| Compound | Case | Method | Remark | Result |
|---|---|---|---|---|
| amorphous mixed oxide of indium, gallium and zinc in the atomic proportions 4:1:1 | Ga atom (with a share of the trapped electrons; neighbours O at 1.84, 1.89 and 1.97 Å; nearest metal In at 2.71 Å; 2.24 Å from the defect) at an O vacancy holding one H (charge -1; as H on metal; the missing O was bonded to 2 In and 2 Ga; nearest metals Ga at 1.8 Å, Ga at 2.2 Å, In at 2.3 Å, In at 2.3 Å and Ga at 3.4 Å) | r²SCAN ΔSCF | not checked against measurements; a learned potential made the glass; the structure isn't a minimum in HSE06; it may ionize in a larger cell; metals trap two of the electrons, and in HSE06 such forms are almost never as stable as charge +1; without the cell's charged background, about 0.2 eV higher per unit of positive charge | Ga 2p core-level shift (CLS) from the mean Ga binding energy in the pristine film -0.02 eV |
| (110) In0.5Ga0.5As capped with Al2O3 | Ga atom (bonded to 3 As at 2.43 to 2.46 Å; 1.1 Å into the In0.5Ga0.5As from the interface) in a stack | HSE06 ΔSCF | atoms' shifts narrowly missed their lab check; one small model of the interface; the alloy is an ordered stand-in | EB − ⟨EB⟩ for Ga 2p (average taken inside the In0.5Ga0.5As) 0.35 eV |
| amorphous mixed oxide of indium, gallium and zinc in the atomic proportions 1:1:2 | Ga atom (with a share of the trapped electrons; neighbours O at 1.88, 1.92 and 1.92 Å; nearest metal Ga at 2.56 Å; 1.55 Å from the defect) at an O vacancy (charge 0; the missing O was bonded to 1 In and 2 Ga; nearest metals Ga at 1.5 Å, Ga at 1.6 Å, In at 2.3 Å, Zn at 3.1 Å and Ga at 3.4 Å) | LAK ΔSCF on r²SCAN geometries | not checked against measurements; a learned potential made the glass | Ga 2p core-level shift (CLS) from the mean Ga binding energy in the pristine film 0.00 eV |
| amorphous mixed oxide of indium, gallium and zinc in the atomic proportions 1:2:1 | nearest metal to an H on metal at interstitial H (charge -1) | r²SCAN ΔSCF | not checked against measurements; a learned potential made the glass; without the cell's charged background, about 0.2 eV higher per unit of positive charge; most sites include a lasting rearrangement of the glass; most sites probably have a lower form | mean Ga 2p core-level binding-energy shift over 5 Ga sites (relative to the Ga mean in the defect-free film) -0.39 eV; minimum Ga 2p core-level binding-energy shift over 5 Ga sites (relative to the Ga mean in the defect-free film) -0.61 eV; Ga 2p core-level shift (CLS) from the mean Ga 2p BE of the defect-free film, maximum across the 5 sites that are Ga 0.14 eV; mean Zn 2p core-level binding-energy shift over 8 Zn sites (relative to the Zn mean in the defect-free film) -0.04 eV; minimum Zn 2p core-level binding-energy shift over 8 Zn sites (relative to the Zn mean in the defect-free film) -0.47 eV; Zn 2p core-level shift (CLS) from the mean Zn 2p BE of the defect-free film, maximum across the 8 sites that are Zn 0.28 eV |